Li₂MgH₄ in Pbam, no. 55; r²SCAN+rVV10; ρ 1.07 g/cc; energy relative to competing phases 21 meV atom⁻¹; cohesive energy per atom 2.43 eV per atom
CsNbB₂O₆ in Cm, no. 8; r2SCAN; ρ 3.83 g/cc; energy relative to competing phases -17 meV atom⁻¹; cohesive energy per atom 6.37 eV per atom
Rb₂PbBr₆ in I4/m, no. 87; r²SCAN+rVV10; ρ 4.66 g/cc; cohesive energy per atom 2.77 eV per atom
La₂GeI₂ in P3̄m1, no. 164; r²SCAN+rVV10; ρ 5.33 g/cc; energy relative to competing phases -14 meV atom⁻¹; cohesive energy per atom 4.57 eV per atom
NaGaTe₂ in I4/mcm, no. 140; r²SCAN+rVV10; ρ 5.10 g/cc; energy relative to competing phases -3 meV atom⁻¹; cohesive energy per atom 3.00 eV per atom
Bi₂OS₂ in P4/nmm, no. 129; rev-vdW-DF2; ρ 7.51 g/cc; energy relative to competing phases -7 meV atom⁻¹
CsVWO₆ in P1, no. 1; r2SCAN; ρ 5.83 g/cc; energy relative to competing phases 2 meV atom⁻¹; cohesive energy per atom 5.84 eV per atom
rock-salt LaSb in Fm-3m; r2SCAN; ρ 6.12 g/cc; cohesive energy per atom 4.77 eV per atom; total DOS at the Fermi energy 0.059 per eV per atom [experimental value: cohesive energy = 913 kJ/mol (heats of formation)]
NaGaCl₄ in P2₁2₁2₁, no. 19; r²SCAN+rVV10; ρ 2.61 g/cc; energy relative to competing phases -63 meV atom⁻¹; cohesive energy per atom 3.26 eV per atom
NbNi₆Sb in P6̄m2, no. 187; r2SCAN; ρ 9.61 g/cc; energy relative to competing phases 81 meV atom⁻¹; cohesive energy per atom 4.74 eV per atom; total DOS at the Fermi energy 0.71 per eV per atom
Si₃As₂PCl₃ in P31m, no. 157; r²SCAN+rVV10; ρ 2.87 g/cc; energy relative to competing phases 31 meV atom⁻¹; cohesive energy per atom 3.79 eV per atom
LiZr₂MoIn₂ in P4/mmm, no. 123; r2SCAN; ρ 7.10 g/cc; energy relative to competing phases 69 meV atom⁻¹; cohesive energy per atom 4.17 eV per atom; total DOS at the Fermi energy 0.70 per eV per atom
Li2IrSn in F-43m; r2SCAN; ρ 8.89 g/cc; cohesive energy per atom 3.81 eV per atom; total DOS at the Fermi energy 0.37 per eV per atom
chalcopyrite LiInTe₂; r2SCAN; ρ 4.69 g/cc; energy relative to competing phases -39 meV atom⁻¹; cohesive energy per atom 2.91 eV per atom [experimental value: density = 4.87 g/cm³ (tetragonal)]
L12 NbRu3 in Pm-3m; r2SCAN; ρ 11.33 g/cc; energy relative to competing phases -34 meV atom⁻¹; cohesive energy per atom 6.48 eV per atom; total DOS at the Fermi energy 1.03 per eV per atom
NaAlSi2 in I-42d; r2SCAN; ρ 2.18 g/cc; energy relative to competing phases 101 meV atom⁻¹; cohesive energy per atom 3.51 eV per atom
LaCuSb₂ in P4/nmm, no. 129; PBEsol; ρ 7.72 g/cc; total DOS at the Fermi energy 0.34 per eV per atom
CsIn(CO₃)₂ in R3̄c, no. 167; r2SCAN; ρ 4.02 g/cc; cohesive energy per atom 5.27 eV per atom
PbLu₂I₂ in P3̄m1, no. 164; optB86b-vdW; ρ 7.98 g/cc; total DOS at the Fermi energy 0.115 per eV per atom
Cs₂Ca₂O₃ in P2₁/c, no. 14; r²SCAN+rVV10; ρ 4.32 g/cc; energy relative to competing phases 105 meV atom⁻¹; cohesive energy per atom 4.36 eV per atom
MgRuGe in P4/nmm; r2SCAN; ρ 6.36 g/cc; energy relative to competing phases -87 meV atom⁻¹; cohesive energy per atom 4.33 eV per atom; total DOS at the Fermi energy 0.31 per eV per atom
RbLiO in P2₁/m, no. 11; r²SCAN+rVV10; ρ 3.51 g/cc; cohesive energy per atom 3.32 eV per atom
RbKTe2 in P63/mmc; r²SCAN+rVV10; ρ 3.60 g/cc; energy relative to competing phases 26 meV atom⁻¹; cohesive energy per atom 2.69 eV per atom
ScP₃O₉ in R3, no. 146; r2SCAN; ρ 2.01 g/cc; energy relative to competing phases 8 meV atom⁻¹; cohesive energy per atom 5.73 eV per atom [experimental value: ScP3O9 (I-43d): density = 2.53 g/cm³ (calculated from X-ray cell)]